Simulation summary

## Ta$_2$W$_5$ (C2/m)
r²SCAN results
density: 18.48 g/cc
mean distance to the closest neighbouring atom: 2.758 Å
cell parameter a: 9.624 Å
lattice constant b: 4.528 Å
lattice parameter c: 5.312 Å
angle between the a and c axes of the conventional cell: 95.90 degrees

## MgCoAl$_4$O$_8$ (F-43m)
r²SCAN results
density: 4.005 g/cc
mean distance to the closest neighbouring atom: 1.919 Å
cell parameter a: 8.089 Å
average nearest-neighbor distance at the 4-coordinate Mg site: 1.943 Å

## zinc blende Si$_{0.5}$Ge$_{0.5}$, -3.6% [001] uniaxial strain
HSE results
density: 3.975 g/cc
mean distance to the closest neighbouring atom: 2.392 Å
minimum first-shell distance around Si: 2.392 Å
longest Si–X distance (X = first-shell neighbor): 2.392 Å
⟨ε$_⊥$⟩: 1.019 %

## POBr3 (Pmn21)
HSE06+D3 results
density: 2.731 g/cc
mean distance to the closest neighbouring atom: 1.883 Å
cell parameter a: 10.57 Å
lattice constant b: 6.026 Å
lattice parameter c: 5.475 Å
mean radius of the first coordination shell around the bromine site: 2.166 Å
measured: POBr3 (phase not stated): density = 3.342 g/cm³ (194 K)

## BaMgAg2Al (C2)
r²SCAN results
density: 5.347 g/cc
mean distance to the closest neighbouring atom: 2.856 Å
cell parameter a: 6.536 Å
lattice constant b: 19.13 Å
lattice parameter c: 6.839 Å
angle between the a and c axes of the conventional cell: 118.2 degrees

## AlScCu2Se4 (#121)
r²SCAN results
density: 4.674 g/cc
mean distance to the closest neighbouring atom: 2.429 Å
cell parameter a: 5.763 Å
lattice parameter c: 11.02 Å
average nearest-neighbor distance at the 4-coordinate Sc site: 2.590 Å

## Np$_2$Te$_5$ (P4$_2$/nmc)
GGA-PBEsol results
density: 9.564 g/cc
mean distance to the closest neighbouring atom: 2.993 Å
cell parameter a: 5.933 Å
lattice parameter c: 10.97 Å
mean radius of the first coordination shell around the tellurium site: 3.151 Å

## HfFeRhTl (F-43m)
r²SCAN results
density: 13.97 g/cc
mean distance to the closest neighbouring atom: 2.755 Å
cell parameter a: 6.363 Å
average nearest-neighbor distance at the 8-coordinate Tl site: 2.755 Å

## Ti$_3$Ru$_3$GeSi$_2$ (P-62m)
r²SCAN results
density: 7.311 g/cc
mean distance to the closest neighbouring atom: 2.505 Å
cell parameter a: 6.427 Å
lattice parameter c: 3.654 Å
average nearest-neighbor distance at the 11-coordinate Ti site: 2.803 Å

## arsenic monoselenide (AsSe) (C2/c), under 4.5 GPa pressure
r²SCAN+D3(BJ) results
density: 5.587 g/cc
mean distance to the closest neighbouring atom: 2.378 Å
minimum pair distance r$_{min}$ around As sites: 2.373 Å
measured: AsSe (monoclinic, P21/c) at ambient pressure: density = 4.811 g/cm³

## ordered Ge$_{0.9}$Sn$_{0.1}$ (I-4)
HSE results
density: 5.346 g/cc
mean distance to the closest neighbouring atom: 2.479 Å
cell parameter a: 9.119 Å
lattice parameter c: 5.770 Å
average nearest-neighbor distance at the 4-coordinate Sn site: 2.623 Å

## Ga3In2SbN3As3 (P31m)
r²SCAN results
density: 5.924 g/cc
mean distance to the closest neighbouring atom: 2.192 Å
cell parameter a: 5.477 Å
lattice parameter c: 8.927 Å
mean radius of the first coordination shell around the indium site: 2.238 Å